Relaxed structures from a DFT study of Mo on Sc's site in ScAl7N8 (Cm)

They can include metastable forms and reference structures, such as a clean host or a free molecule. Learned potentials proposed many of the starting structures, and made any amorphous part.

A periodic cell (Al28MoN32Sc3, charge -1, net moment 4 μB), relaxed in HSE06 with forces of up to 0.18 eV/Å left:
64
Lattice="-5.0116 6.3218 5.4805 5.0116 6.3218 -5.4805 -5.0257 6.3218 -5.484" pbc="T T T"
Al 0.031 11.061 -8.208
N -0.618 9.485 -7.399
Al -2.502 9.483 -7.321
Al -2.432 12.643 -7.297
N -0.52 12.643 -7.272
N -2.885 6.321 -5.48
Al 0.023 6.321 -5.463
N 1.992 6.321 -5.473
Al -4.972 9.413 -5.467
N -3.013 9.486 -5.464
Sc 0.003 9.476 -5.474
N 2.069 9.473 -5.484
Sc -5.012 12.643 -5.481
N -2.943 12.643 -5.471
N -3.013 15.8 -5.464
Al -4.972 15.874 -5.467
N -0.573 7.809 -4.491
Al -2.469 7.886 -4.54
Al 2.572 7.908 -4.527
N -5.581 10.958 -4.523
Al -2.449 11.074 -4.532
N -0.563 11.136 -4.488
Al -2.449 14.213 -4.532
N -5.581 14.328 -4.523
N -5.613 8.003 -4.439
N -5.614 17.284 -4.439
Al -4.995 11.029 -2.752
Al -4.995 14.258 -2.752
N -3.069 4.731 -2.72
Al 0.032 4.766 -2.729
N 1.94 4.76 -2.713
Al -4.98 7.904 -2.728
N -3.069 7.912 -2.72
Al 0.032 7.877 -2.729
N 1.94 7.883 -2.713
N -3.09 11.039 -2.732
Al 0.052 11.078 -2.695
N -3.09 14.248 -2.732
N -0.684 12.644 -2.061
N -0.62 6.321 -1.925
N -5.63 9.48 -1.919
Al -2.537 12.643 -1.864
Al -2.432 3.16 -1.828
N -0.525 3.18 -1.833
Al -2.503 6.321 -1.839
Al -7.514 9.482 -1.841
Al -2.432 9.483 -1.828
N -0.525 9.463 -1.834
Al -7.459 12.643 -1.827
N -5.526 12.643 -1.844
N -3.015 6.322 0.02
Sc -5.008 9.489 0.006
N -2.943 9.491 -0.003
Al -4.974 6.321 0.055
Al -2.437 4.717 0.933
Al -2.437 7.926 0.933
Al -7.48 11.079 0.941
N -5.575 7.829 0.992
Al -2.44 11.056 0.953
N -5.585 11.156 0.989
N -3.043 4.746 2.739
N -3.043 7.896 2.74
Al -4.959 7.887 2.785
Mo -4.972 6.32 5.339
